First-principles data

According to DD-RSH-CAM, Ti on Al's site in Al7BN8 (Cm) (an ordered alloy, on the 4b site with 4 N neighbours at a mean 1.90 Å) (remark: less sure for a partly filled d or f shell; the carriers may be the host's own; a charge may not be stable; this method missed its lab check) has a transition level above valence band (-1/-2) of 5.27 eV and a transition level below conduction band (-1/-2) of 0.64 eV. At the HSE06 level, W-site Ag in free-standing 2H-WSe$_2$ single layer (remark: such values missed their lab check) shows a transition level above valence band (-1/-2) of 2.28 eV, a transition level below conduction band (-1/-2) of -0.20 eV and a transition level relative to the vacuum level (-1/-2) of -3.20 eV. At the DD-PBE0 on r2SCAN geometries level, an extra Li atom in densified amorphous SiO$_2$ (mean of per-cell minimum-energy sites) (remark: not checked against measurements; the glass is a bond-switching model; charge or spin leaves the guest in some cells) shows a transition level above valence band (+1/0) of 7.96 eV. At the DD-r2SCAN level, a Ga self-interstitial (Ga$_\text{i}$) in GaN (lowest-energy structure taken separately for each charge) (remark: not checked against measurements) shows a transition level above valence band (+2/+1) of 2.31 eV, a pressure coefficient of the transition level's height above the valence band (+2/+1) of 10 meV/GPa and a pressure coefficient of the transition level's depth below the conduction band (+2/+1) of 27 meV/GPa. According to HSE06, interstitial O in amorphous In-Ga oxide (In:Ga = 1:1) (at a site where it rests at charge 0 as a peroxide ion, with O bonded to Ga at 1.93 Å, Ga at 1.94 Å, and O bonded to Ga at 1.98 Å, In at 2.15 Å) (remark: a learned potential made the glass; not checked against measurements, and a related check on crystals missed; one site in one model; includes a lasting rearrangement of the glass) has a transition level above valence band (0/-2) of 1.47 eV. According to DD-RSH-CAM + a hydrogenic model with r2SCAN's band mass, a Sb atom occupying a Sn lattice site (Sb$_\text{Sn}$) in tetragonal OSn (remark: an unsure finite-size correction; the host's gap may be too wide; this method missed its lab check) has a transition level above valence band (+1/0) of 0.49 eV and a transition level below conduction band (+1/0) of 0.01 eV. At the HSE06 level, Se-for-P substitution in suspended monolayer black phosphorus (remark: a charge is only barely stable; such values missed their lab check) shows a transition level above valence band (0/-1) of 1.55 eV, a transition level below conduction band (0/-1) of 0.04 eV and a transition level relative to the vacuum level (0/-1) of -3.91 eV. According to DD-RSH-CAM, a Cl atom occupying a C lattice site (Cl$_\text{C}$) in B$_4$C (Cm) (Wyckoff 2a site, 4-fold coordinated by B, mean neighbour distance 1.56 Å) has a transition level above valence band (+3/+2) of 0.75 eV, a transition level below conduction band (+3/+2) of 3.26 eV, a transition level above valence band (+2/+1) of 1.23 eV, a transition level below conduction band (+2/+1) of 2.78 eV, a transition level above valence band (+1/0) of 2.26 eV and a transition level below conduction band (+1/0) of 1.76 eV. According to dielectric-dependent range-separated hybrid r2SCAN, Bi-substitutional O in freestanding ML BiOCl (remark: the same atoms are lower as another defect; one charge is never the lowest in HSE06 (negative U); such values missed their lab check) has a transition level above valence band (+2/+1) of 1.09 eV, a transition level below conduction band (+2/+1) of 3.84 eV and a transition level relative to the vacuum level (+2/+1) of -7.72 eV. According to r2SCAN+rVV10 with HSE06 band edges + a hydrogenic model with r2SCAN's band mass, an I atom occupying a P lattice site (I$_\text{P}$) in InP has a transition level above valence band (+2/+1) of 1.38 eV, a transition level below conduction band (+2/+1) of 0.03 eV, a transition level above valence band (+1/0) of 1.41 eV and a transition level below conduction band (+1/0) of 0.01 eV. At the HSE06 level, H on O's site in HfO2 (P42/nmc) (remark: the carriers may be the host's own; the host's gap may be too narrow; this method missed its lab check) shows a transition level above valence band (+3/+1) of 3.32 eV and a transition level below conduction band (+3/+1) of 3.00 eV. According to G0W0@r2SCAN + r2SCAN+rVV10 relaxation energies, a Ti atom occupying a Mo lattice site (Ti$_\text{Mo}$) in 2H-MoS$_2$ (remark: less sure for a partly filled d or f shell; not converged with the cell's size; not checked against measurements) has a transition level above valence band (-1/-2) of 0.84 eV. At the r2SCAN+rVV10 level, V_Sn in free-standing single-layer SnS, puckered structure (remark: one charge is never the lowest in HSE06 (negative U); such values missed their lab check) shows a transition level above valence band (+1/0) of -0.12 eV, a transition level below conduction band (+1/0) of 1.99 eV, a transition level relative to the vacuum level (+1/0) of -5.07 eV, a transition level above valence band (0/-1) of 0.84 eV, a transition level below conduction band (0/-1) of 1.03 eV and a transition level relative to the vacuum level (0/-1) of -4.12 eV. According to HSE06, a Cl interstitial defect next to a lattice vacancy (Cl$_\text{i}$–Va$_\text{Si}$) in Si (spin state with total moment 1 μB for defect charge +2 and 0 μB for defect charge +1) (remark: may be a broken-symmetry spin state) has a transition level above valence band (+2/+1) of 0.17 eV and a transition level below conduction band (+2/+1) of 0.97 eV. At the r²SCAN level, Se on N's site in beta-Si3N4 (P63/m) (on the N site with 3 Si neighbours at a mean 1.74 Å, net spin 0 μB at charge -1 and 1 μB at charge -2, in a metastable form at charge -1) (remark: it has rearranged away from the named sites; one charge is never the lowest (negative U); this method missed its lab check) shows a transition level above valence band (-1/-2) of 3.57 eV and a transition level below conduction band (-1/-2) of 1.42 eV. According to rev-vdW-DF2, S-site W in free-standing 2H-WS$_2$ single layer (remark: such values missed their lab check) has a transition level above valence band (+1/0) of 0.60 eV, a transition level below conduction band (+1/0) of 1.27 eV, a transition level relative to the vacuum level (+1/0) of -5.33 eV, a transition level above valence band (0/-1) of 1.72 eV, a transition level below conduction band (0/-1) of 0.15 eV and a transition level relative to the vacuum level (0/-1) of -4.21 eV. According to rev-vdW-DF2, a vacancy of Mo beside a vacancy of Te in free-standing monolayer 2H-MoTe2 (remark: such values missed their lab check) has a transition level above valence band (-1/-2) of 1.29 eV, a transition level below conduction band (-1/-2) of -0.18 eV and a transition level relative to the vacuum level (-1/-2) of -3.79 eV. According to HSE06, Li on Sr's site in cubic SrTiO3 (Pm-3m) (remark: the host's gap is unsure; not checked against measurements) has a transition level above valence band (+1/-1) of 0.69 eV and a transition level below conduction band (+1/-1) of 2.65 eV. At the r2SCAN+rVV10 with spin–orbit coupling level, Hf-substitutional Y in freestanding ML 1T-HfS$_2$ (remark: a shallow level, mostly set by the cell's size; depends on the cell's size; such values missed their lab check) shows a transition level above valence band (0/-1) of 0.22 eV, a transition level below conduction band (0/-1) of 1.35 eV and a transition level relative to the vacuum level (0/-1) of -6.42 eV. According to r²SCAN, an interstitial metal atom, Pb, in organosilicate low-k dielectric (SiCOH) with [CH3]/[Si] = 2/3 (mean of per-cell minimum-energy sites) (remark: not checked against measurements; the glass is a bond-switching model) has a transition level above valence band (+2/+1) of 1.98 eV and a transition level above valence band (+1/0) of 3.42 eV. At the HISS level, an Au atom occupying a Si lattice site (Au$_\text{Si}$) in 4H-CSi (at the h site of Si, total magnetic moment 2 μ_B for q = -1 and 1 μ_B for q = -2) (remark: this method missed its lab check) shows a transition level above valence band (-1/-2) of 2.43 eV and a transition level below conduction band (-1/-2) of 1.25 eV. According to r2SCAN+rVV10 with spin–orbit coupling, S-substitutional N in freestanding ML 1T-SnS$_2$ (remark: such values missed their lab check) has a transition level above valence band (0/-1) of 1.25 eV, a transition level below conduction band (0/-1) of 0.70 eV and a transition level relative to the vacuum level (0/-1) of -5.86 eV. According to r2SCAN with HSE06 band edges, a vanadium atom occupying a Ga lattice site in AsGa (remark: spin-orbit coupling matters here, and is left out; less sure for a partly filled d or f shell; a charge may not be stable; this method missed its lab check) has a transition level above valence band (0/-1) of 1.34 eV and a transition level below conduction band (0/-1) of 0.02 eV. At the r2SCAN+rVV10 level, V_S in free-standing single-layer GeS, puckered structure (remark: such values missed their lab check) shows a transition level above valence band (+1/0) of 0.04 eV, a transition level below conduction band (+1/0) of 1.94 eV, a transition level relative to the vacuum level (+1/0) of -5.29 eV, a transition level above valence band (0/-1) of 1.75 eV, a transition level below conduction band (0/-1) of 0.23 eV and a transition level relative to the vacuum level (0/-1) of -3.59 eV.